With HSE06 on r²SCAN+rVV10 geometries, we obtain for Er-doped monoclinic Hf0.5Zr0.5O2 (P21/c) with Er on 6.25% of cation sites and charge-compensating vacancies on 1.56% of O sites (coherent with the (111) plane of the polar phase at +2% biaxial strain, in its own most stable orientation, one SQS supercell (Hf15Zr15Er2O63)) (remark: not checked against measurements; 4f levels left out) an E_HOMO − E_HOMO(polar Pca2_1 film), anion-aligned of -0.17 eV and a conduction band minimum relative to that of the polar Pca21 film (aligned at the anions) of 0.10 eV.